Simulation summary

Q: What does r²SCAN+rVV10 give for the MgSc₂S₄ (110)/Ta₃N₅ (001) interface?
A: The work of separation per unit area is 0.93 J/m^2, the minimum distance across the interface d_min is 2.19 Å and the interface dipole is 0.56 eV.

Q: What does r2SCAN meta-GGA give for Nb₃In on a Si (001) substrate?
A: The interface energy E_int is 0.31 J/m^2.

Task: estimate the r²SCAN+rVV10 result for the ZrS (001)/V₂O₅ (001) interface (remark: this method failed a lab check: work of separation).
Answer: work of separation per unit area 1.49 J/m^2

Task: estimate the r²SCAN+rVV10 result for V(110) on Y2O3(110) (bixbyite structure).
Answer: metal–substrate distance 1.65 Å